Calculated properties

a GaSe-type In2SSe bilayer in AbbA BaaB stacking with the layers facing each other through their Se planes, each layer Se-In-In-S from the interface outward (stacking sequence read from the bottom up, capital letters denote anions) was studied in rev-vdW-DF2 (remark: not checked against measurements; sensitive to the choice of valence shells), where its vdW gap d_vdW (atomic plane to atomic plane) equals 3.092 Å.
Cd/GaSe monolayer with one upper-face Se monovacancy (one Cd atom, no substrate) was studied in HSE06+rVV10 on r²SCAN+rVV10 geometries (remark: not checked against measurements), where its ΔE‡ for downward passage through the sheet, relative to the landing site on the upper face equals 1.64 eV and its penetration barrier from below, relative to the landing site equals 1.47 eV.
Within LAK on r²SCAN geometries, an O atom (bonded to 3 In and 1 Zn; 3.44 Å from the defect) at interstitial H (charge +1; as a hydroxyl; nearest metals Zn at 2.4 Å, In at 2.6 Å, Zn at 2.8 Å, Ga at 3.2 Å and Ga at 3.4 Å) in In-Ga-Zn oxide (amorphous, 3:2:1 metal atomic ratio) (remark: such values missed their lab check; a learned potential made the glass) is found to have a NQCC C_Q for ¹⁷O of 3.14 MHz.
the reaction N2H4* → NH2NH* + H* on Mo(321) precovered with 9.0 CO per nm² (1.11 nm² cell) was studied in optB88-vdW//rev-vdW-DF2 (remark: the same calculation in rev-vdW-DF2 missed its lab check on clean surfaces' barriers; the layer rearranges into a lower form than its reference; the layer has a lower arrangement that the search missed; counts from the reactant's rearranged layer; the search may have missed a lower arrangement of the layer), where its activation energy from the adsorbed reactant equals 1.29 eV.
Within r2SCAN meta-GGA, an In atom (neighbours O at 2.02, 2.15, 2.15 and 2.61 Å; nearest metal Ga at 2.94 Å; 2.02 Å from the defect) with the most spin in its sphere at an O vacancy with one H 2.4 Å away (charge 0; as H on metal; the missing O was bonded to 2 In, 1 Ga and 1 Zn; the metals nearest to the vacant site are In at 2.0 Å, In at 2.1 Å, Ga at 2.2 Å, Zn at 2.5 Å and Zn at 3.6 Å) in In-Ga-Zn oxide (amorphous, 1:3:2 metal atomic ratio) (remark: not checked against measurements; a learned potential made the glass; this method's Ga and In couplings were 30 to 70% too small in two measured radicals; the isotropic part lacks core polarization; this form is never the stable one in HSE06) is found to have an a_iso(¹¹⁵In) of 4551 MHz, a ¹¹⁵In hyperfine coupling tensor principal component (smallest in magnitude) of 4460 MHz, an intermediate-magnitude principal value of the ¹¹⁵In hyperfine tensor of 4464 MHz and a ¹¹⁵In A-tensor principal value (largest by absolute value) of 4727 MHz.
Within transition-state theory on RPBE with r²SCAN+rVV10's prefactor, a single Cu atom adsorbed on Al(111) with 1/4 of the top-layer Al atoms replaced by Cu (remark: not checked against measurements; the adatom is partly embedded, or the surface buckles under it; the added element's arrangement is assumed; the prefactor is assumed, and may be tenfold off) is found to have a surface exchange rate per path for the adatom at 25 °C of 8.6e+06 s⁻¹, a surface exchange rate per path for the adatom at 100 °C of 1.2e+08 s⁻¹, a surface exchange rate per path for the adatom at 250 °C of 2.5e+09 s⁻¹ and a surface exchange rate per path for the adatom at 400 °C of 1.3e+10 s⁻¹.
Within HSE06 hybrid DFT, Hf_Se in free-standing monolayer 2H-MoSe2 (remark: such sites, shapes and spins missed their lab check) is found to have a total spin magnetisation (q = +1) of 1 μ_B, a Hf–Mo bond length to the nearest neighbor (q = +1) of 2.65 Å, a Hf Bader charge, charge state +1 of 1.39 e, a total spin magnetisation (q = 0) of 0.0 μ_B, a Hf–Mo bond length to the nearest neighbor (q = 0) of 2.68 Å and a Hf Bader charge, charge state 0 of 1.34 e.
Within HSE06 hybrid DFT, Co on Ge's site in α-quartz GeO2 in P3121 (remark: this method missed its lab check on levels) is found to have a spectral width of the emission at T = 300 K (e⁻ capture, initial q = 0) of 0.71 eV.
Within ωB97M-V/SMD//B3LYP-D4, the third transition state in the aqueous oxidation of the Si-C bond of SiF3-CH2SiH3 (a cluster model of SiC or SiCO) by HO2⁻ (3 further explicit waters, etchant at 1 mol/L, multistep oxidation; at this point: C-O forms, Si-C breaks, O-O breaks and H transfer) (remark: probably too high, as this functional overestimates saddles with a long O-O bond) is found to have a WBI(Si–C_leaving) of 0.51, a charge of the central Si in Knizia's intrinsic atomic orbital scheme of 1.88 e and a partial charge on the leaving carbon from intrinsic atomic orbital analysis of -1.02 e.
the reaction Ir(EtCp)(CO)2* → Ir(EtCp)(CO)* + CO* on Ir(111) precovered with 7.4 O per nm² (1.61 nm² surface supercell) was studied in harmonic transition-state theory on RPBE//rev-vdW-DF2 (remark: the saddle has no imaginary mode on a rigid slab; may be too fast, as any rise to the separated fragments isn't counted; the reactant is unbound in this method, so this means little), where its base-10 logarithm of the forward reaction rate constant in s⁻¹ at 200 °C equals 8.2, its base-10 logarithm of the forward reaction rate constant in s⁻¹ at 300 °C equals 9.0 and its base-10 logarithm of the forward reaction rate constant in s⁻¹ at 400 °C equals 9.6.
Within HSE06 hybrid DFT, a boron vacancy defect adjacent to silicon replacing boron (Vac(B)–Si(B)) in cubic BN (charge +1, spin 3/2, about Cs symmetry, nucleus: B with 4 N at 1.53 to 1.58 Å, 1.53 Å from the atom with the most spin) (remark: in a test radical the isotropic part was over 25% off the all-electron value) is found to have an isotropic component of the boron-11 hyperfine interaction of -6.47 MHz and an axial part b of the boron-11 hyperfine tensor (where A∥ = a + 2b) of 1.13 MHz.
Within HSE06 hybrid DFT, molybdenum replacing germanium (Mo(Ge)) in Ge4Se3S in #2 (at the 2i position of the ordered alloy, a site surrounded by 1 S and 2 Se atoms at 2.53 Å on average) is found to have a nearest-neighbor Mo-Ge distance (charge state -2) of 2.47 Å and a Mo off-site displacement, q = -2 of 0.86 Å.
Ga interstitial near the amorphous Al2O3/amorphous InGa3Zn2O8 interface (1.8 Å into amorphous InGa3Zn2O8 from interface 1, bonded to 4 O at charge +3 and to 3 O + 1 Zn at charge +1) was studied in HSE06 hybrid DFT (remark: one site in one model; one charge is only metastable; the glass itself may hold the carrier; includes a wider rearrangement of the stack; not converged with the cell's size; an unsure charge correction; its depth differs with its charge; this method missed its lab check), where its E_t − E_v (+3/+2), a-InGa3Zn2O8 equals 3.42 eV, its energy from the +3/+2 transition level up to the amorphous InGa3Zn2O8 CBM equals -0.56 eV, its E_t − E_v (+3/+2), a-Al2O3 equals 3.17 eV and its energy from the +3/+2 transition level up to the amorphous Al2O3 CBM equals 2.27 eV.
Within r²SCAN ΔSCF, an In atom (with a share of the trapped electrons; neighbours O at 2.14, 2.23, 2.42 and 2.47 Å; nearest metal Zn at 2.71 Å; 4.24 Å from the defect) at interstitial H (charge -1; as a hydroxyl; nearest metals Ga at 2.4 Å, Zn at 2.5 Å, Ga at 2.8 Å, In at 2.8 Å and Zn at 3.0 Å) in In-Ga-Zn oxide (amorphous, 1:4:1 metal atomic ratio) (remark: not checked against measurements; a learned potential made the glass; metals trap two of the electrons, and in HSE06 such forms are almost never as stable as charge +1; without the cell's charged background, about 0.2 eV higher per unit of positive charge) is found to have a ΔE_B(In 3d) with respect to the pristine-film In average of -0.68 eV.
Within PBEsol on r²SCAN geometries, the lithium interstitial (Li(i)) in Ti3SiC2 in #194 (remark: not checked against measurements) is found to have a dissolution energy of Li, referenced to bulk Li of 1.31 eV.
HF on Al-terminated RuAl(100) with 14.9 F atoms per nm² preadsorbed (1.07 nm² surface supercell) was studied in rev-vdW-DF2 (remark: the surface itself rearranges), where its total net Bader charge summed over the adsorbate atoms equals -0.02 e, its work-function difference between the surface with and without the adsorbate equals 0.57 eV and its upper end of the adsorbate's harmonic vibrational spectrum equals 3685 cm^-1.
A Hf atom (bonded to 6 O at 1.98 to 2.69 Å and 1 F at 2.13 Å; bonded to the added F; 3.0 Å into the monoclinic HfO2(010) from the electrode's outer plane) at interstitial F (1.9 Å into the monoclinic HfO2(010) from the electrode's outer plane) in a stack of Pt(111)/monoclinic HfO2(010)/Pt(111) stack was studied in LAK ΔSCF on r²SCAN geometries (remark: atoms' shifts narrowly missed their lab check; one small model of the interface; the shift's zero is unsure by a few tenths of an eV; the frozen core made Hf's shifts 21% too large in test molecules), where its ΔBE(Hf 4f) vs. the defect-free m-HfO2(010) mean at 3–5.5 Å from the metal equals -0.17 eV.
Within r2SCAN meta-GGA, nitrogen replacing oxygen adjacent to lanthanum replacing zirconium (N(O)–La(Zr)) in monoclinic ZrO2 in #14 (q = 0, 4-fold coordinated O site, host O–Zr bond lengths 2.15–2.27 Å) (remark: such values missed their lab check) is found to have an initial-state O 1s core-level shift ΔE_B with respect to the perfect crystal for the atom at 3.2 Å from the defect centre of -0.41 eV, an O 1s binding energy shift from the defect-free crystal in the initial-state approximation, for one atom 3.3 Å from the defect centre (lower value of 2 site types at this distance) of -0.11 eV, an initial-state O 1s core-level shift (CLS, binding-energy scale) from pristine bulk for one atom in the shell 3.3 Å from the defect center, higher in value of the shell's 2 site classes of 0.02 eV, an initial-state O 1s core-level shift ΔE_B with respect to the perfect crystal for the atom at 3.5 Å from the defect centre of -0.12 eV and an initial-state O 1s core-level shift ΔE_B with respect to the perfect crystal for the atom at 3.6 Å from the defect centre of -0.27 eV.
TaAl3 in #139 (D0₂₂ structure, uniaxial strain normal to (110), lateral dimensions fixed) was studied in r2SCAN meta-GGA, where its true axial stress σ_t under 1.2% tensile strain equals 3.83 GPa, its true axial stress σ_t under 3% tensile strain equals 8.80 GPa, its true axial stress σ_t under 6% tensile strain equals 15.4 GPa, its true axial stress σ_t under 9% tensile strain equals 20.2 GPa, its true axial stress σ_t under 12% tensile strain equals 23.6 GPa and its true axial stress σ_t under 15% tensile strain equals 25.8 GPa.
Within RPBE//r²SCAN+rVV10, HBr-adsorbed α-quartz SiO2(0001) (2.8 molecules/nm², initially bare with Si–O–Si termination) (surface unit cell of 1.44 nm²) (remark: a rebuilt layer, which a real surface needn't reach) is found to have a surface-modification-induced change in vacuum level relative to the electrostatic potential at the slab center of -0.29 eV.
Within rev-vdW-DF2, Nb in place of one Si atom 1.9 Å below the Si-terminated TaSi2(10-12) surface is found to have a height of Nb relative to the top atomic plane of the clean surface of -2.01 Å, a displacement Δr of Nb from its nominal lattice site of 0.22 Å, a Nb–Ta nearest-neighbour distance of 2.64 Å, a Nb–Si nearest-neighbour distance of 2.68 Å, a Bader effective charge of Nb of 0.51 e and a largest atomic displacement in the host lattice of 0.20 Å.
tetragonal P42/nmc ZrO2 with Sn substituting 6.25% of the cations (film constrained in plane to the (111) net of the polar phase, biaxially strained by +2%, own lowest-energy orientation, alloy modeled by one Zr30Sn2O64 SQS) was studied in DFT (PBEsol) (remark: the same calculation in r2SCAN+rVV10 missed its lab check; the tetragonal cell is distorted, and is tetragonal only on average), where its mean static k value at fixed strain equals 53.9, its strain-clamped static relative permittivity normal to the film, c axis at about 55° to the normal equals 31.5, its smallest principal component of the clamped static dielectric tensor equals 19.1, its ε_2^S (static, ε_1^S ≤ ε_2^S ≤ ε_3^S, principal values) equals 40.7 and its largest eigenvalue of the static dielectric tensor at fixed strain equals 101.9.
an O vacancy near the amorphous SiO2/β-Ga2O3(010) interface (layer: amorphous SiO2, distance from interface 1: 5.8 Å, bonded atoms: 2 Si) was studied in HSE06 hybrid DFT (remark: one site in one model; includes a wider rearrangement of the stack; not converged with the cell's size; this method missed its lab check; includes rebonding), where its ΔQ = (Σ m_i ΔR_i²)^½ between charge states +2 and 0 equals 24.6 amu^½ Å.
one iridium atom replacing a host atom in the outermost atomic plane of the stepped (211) face of rhodium was studied in rev-vdW-DF2 (remark: this method missed its lab check on pure metals), where its substitution energy of Ir for Rh relative to bulk Ir and bulk Rh equals 0.27 eV and its E_seg (vs. equivalent site 4.5 Å deep, negative when this site is preferred) equals 0.35 eV.